Simulation summary

| Crystal | Space group | Functional | Remark | Result |
|---|---|---|---|---|
| Al4CSO3 | #36 | HSE06 | - | max. Γ phonon freq. (computed cell) 853.6 cm⁻¹; ΔH_mix relative to Al4CO4 (Cmc21) and Al4CS4 (Cmc21) -23.87 meV per atom |
| ScSeCl | #59 | rVV10 | - | max. Γ phonon freq. (computed cell) 306.7 cm⁻¹ |
| Sb2O3 | Pccn | PBEsol | - | max. Γ phonon freq. (computed cell) 656.5 cm⁻¹ |
| Fr2Li3I2Br3 | #12 | PBEsol | - | max. Γ phonon freq. (computed cell) 339.3 cm⁻¹; directionally averaged hole effective mass (harmonic mean) 1.001 m₀ |
| LiTeO3F | #12 | rVV10 | - | max. Γ phonon freq. (computed cell) 818.8 cm⁻¹ |
| Rb2NbSeBr5 | I4mm | r2SCAN+D3(BJ)-ATM | - | max. Γ phonon freq. (computed cell) 345.1 cm⁻¹ |
| Hf3ZrS8 | #6 | rVV10 | - | max. Γ phonon freq. (computed cell) 322.1 cm⁻¹; ΔH_mix relative to HfS2 (R-3m) and ZrS2 (R-3m) 0.441 meV per atom |
| AgGeNS | #15 | SevenNet-l3i5+D3(BJ) (machine-learned potential) | - | max. Γ phonon freq. (computed cell) 856.6 cm⁻¹ |
| In2AlGaSSe3 | #8 | HSE06+D3 | - | max. Γ phonon freq. (computed cell) 385.6 cm⁻¹; ΔH_mix relative to In2Ga2SSe3 (Cm) and In2Al2SSe3 (Cm) -4.940 meV per atom |
| SbSeS | #8 | HSE06+D3(BJ) | - | max. Γ phonon freq. (computed cell) 393.9 cm⁻¹ |
| NaMgBN2 | I-4m2 | r2SCAN | - | max. Γ phonon freq. (computed cell) 1728 cm⁻¹ |
| LuNi2Ge2 | #69 | SevenNet-0 (machine-learned potential) | - | max. Γ phonon freq. (computed cell) 275.2 cm⁻¹ |
| La2Pt2IBr | #12 | r2SCAN+D3(BJ) | - | max. Γ phonon freq. (computed cell) 173.4 cm⁻¹; ΔH_mix relative to LaPtI (P-3m1) and LaPtBr (P-3m1) 1.085 meV per atom |
| LaMo2C2 | #139 | MACE-MPA-0 (machine-learned potential) | doubtful: it relaxed to a cell whose proportions differ from the given one's by over 8% | max. Γ phonon freq. (computed cell) 349.4 cm⁻¹ |
| Cs4KRb3Te4 | #215 | r2SCAN | - | max. Γ phonon freq. (computed cell) 86.88 cm⁻¹; ΔH_mix relative to CsRbTe (F-43m) and CsKTe (F-43m) 0.308 meV per atom |
| GeS2 | #14 | r2SCAN+D3(BJ) | - | max. Γ phonon freq. (computed cell) 436.3 cm⁻¹ |
| Sr3NiO4 | R-3c | r2SCAN | - | max. Γ phonon freq. (computed cell) 638.5 cm⁻¹; largest local spin magnetic moment μ_spin 1.375 μ_B |
| NaLaHf2O6 | #146 | r2SCAN | - | max. Γ phonon freq. (computed cell) 813.9 cm⁻¹ |
| HgTe | #62 | LDA | - | max. Γ phonon freq. (computed cell) 155.7 cm⁻¹ |
| ZnBeSe2 | #122 | r2SCAN+D3(BJ)-ATM | - | max. Γ phonon freq. (computed cell) 521.8 cm⁻¹ |
| Be4SeO3 | #215 | SevenNet-0 (machine-learned potential) | - | max. Γ phonon freq. (computed cell) 677.4 cm⁻¹; ΔH_mix relative to BeSe (F-43m) and BeO (F-43m) 536.8 meV per atom |
| Rb3Cr3Se2S4 | #1 | HSE06 | - | max. Γ phonon freq. (computed cell) 328.9 cm⁻¹; largest local spin magnetic moment μ_spin 3.097 μ_B; ΔH_mix relative to RbCrSe2 (R3m) and RbCrS2 (R3m) 9.360 meV per atom |
| B2PN | #38 | GFN1-xTB (tight binding) | doubtful: it relaxed to a cell whose proportions differ from the given one's by over 8% | max. Γ phonon freq. (computed cell) 1185 cm⁻¹; ΔH_mix relative to BN (Fmm2) and BP (Fmm2) 349.1 meV per atom |
| BaZrSiO5 | C2/c | MACE-MPA-0 (machine-learned potential) | - | max. Γ phonon freq. (computed cell) 889.6 cm⁻¹ |
| WPt | #51 | EAM (force field) | - | max. Γ phonon freq. (computed cell) 149.4 cm⁻¹ |
| CaO2 | C2/c | r2SCAN | - | max. Γ phonon freq. (computed cell) 892.3 cm⁻¹ |
| Ca2SbAu | #139 | r2SCAN | - | max. Γ phonon freq. (computed cell) 197.5 cm⁻¹ |
| Rb2ZrClI5 | #107 | HSE06 | - | max. Γ phonon freq. (computed cell) 315.0 cm⁻¹ |
| antifluorite Na2S | - | PBEsol | - | max. Γ phonon freq. (computed cell) 246.6 cm⁻¹ |
| NaBaAgSnTe2S2 | #5 | PET-OMAD-S (machine-learned potential) | - | max. Γ phonon freq. (computed cell) 330.5 cm⁻¹ |
| In2Ge2O7 | P21/c | r2SCAN | - | max. Γ phonon freq. (computed cell) 1059 cm⁻¹ |
| TaN | #194 | PET-OMat-S (machine-learned potential) | - | max. Γ phonon freq. (computed cell) 625.5 cm⁻¹ |